## Cs2TlCl5 [I4mm], -1.5% uniaxial strain along [110]
DFT (r2SCAN) results
average electron effective mass: 0.68 m₀

## NaBaTiBiO6 [F-43m], -0.5% biaxial strain in the (001) plane
DFT (r2SCAN) results
remark: doubtful
average electron effective mass: 0.35 m₀

## BeCdHgSe3 [P3m1], +1% biaxial strain in the (0001) plane, other dimensions held
GLLB-SC results
average electron effective mass: 0.09 m₀

## NaHg2GaS4 [I-42m], +2.25% biaxial strain in the (001) plane, other dimensions held
DFT (LDA) results
average electron effective mass: 0.10 m₀

## Na2TlInCl4 [Imma]
hybrid DFT (HSE06) results
average electron effective mass: 0.55 m₀

## Cs2Na2HfS4 [C222]
DFT (PBEsol) results
average electron effective mass: 0.47 m₀

## CS14 [R-3m]
HSE06+D3 results
average electron effective mass: 0.67 m₀

## Zr2Hf2S7Se [Cm]
DFT (r2SCAN) results
average electron effective mass: 0.33 m₀

## Sc2GaF9 [P-3m1], -2.4% uniaxial strain along [0001]
GLLB-SC results
average electron effective mass: 1.04 m₀

## LiHTe [Pmc2_1], +2.25% biaxial strain in the (100) plane
rev-vdW-DF2 results
average electron effective mass: 0.43 m₀

## W3Se2Te4 [P3m1], +0.8% uniaxial strain along [1-100]
SCAN results
average electron effective mass: 0.40 m₀

## ScInPbCl6 [P312], on the lattice of ScInPbBr6
DFT (r2SCAN) results
average electron effective mass: 3.37 m₀

## C8H18N2Te4 [C2/m], -0.75% biaxial strain in the (100) plane
HSE06+D3(BJ) results
average electron effective mass: 1.24 m₀

## ordered HfMo0.5W0.5O5 [Pm]
DFT (PBEsol) results
remark: doubtful
average electron effective mass: 0.87 m₀

## FrKNaP [P-3m1]
r2SCAN+D3(BJ)+SOC results
remark: doubtful: it relaxed to a cell whose proportions differ from the given one's by over 8%
average electron effective mass: 0.15 m₀

## In2AsPS6 [Pmmm]
AM05 results
remark: doubtful
average electron effective mass: 0.84 m₀

## K2InH5 [P4/mmm]
DFT (PBEsol) results
average electron effective mass: 0.40 m₀

## ordered ZnS0.5Se0.5 [Cm], +1% uniaxial strain along [100], other dimensions held
DFT (LDA) results
average electron effective mass: 0.13 m₀

## B4N3P [Amm2]
DFT (r2SCAN) results
average electron effective mass: 0.34 m₀

## BaZrHf2O7 [C2], on the lattice of BaZrTi2O7
SCAN+rVV10 results
average electron effective mass: 0.50 m₀

## Sr2ScNbO6 [P4/mbm]
DFT (PBEsol) results
average electron effective mass: 0.45 m₀

## Zn4S2SeTe [Pm]
hybrid DFT (HSE06) results
average electron effective mass: 0.18 m₀

## In2O3 [Cmc2_1], -3% biaxial strain in the (001) plane
HSEsol results
average electron effective mass: 0.31 m₀
observed: unstrained In2O3 (Ia-3): electron mass 0.3 m_e (crystalline)

## CsHgTlCl6 [P312]
AM05 results
average electron effective mass: 0.89 m₀